DFT results

r2SCAN+U gives InScMnF<sub>6</sub> [P312] a gravimetric heat capacity at constant volume (298 K) of 0.600 J/g·K.
r2SCAN+rVV10 gives MgInAlSe4 [I-4] a gravimetric heat capacity at constant volume (298 K) of 0.334 J/g·K.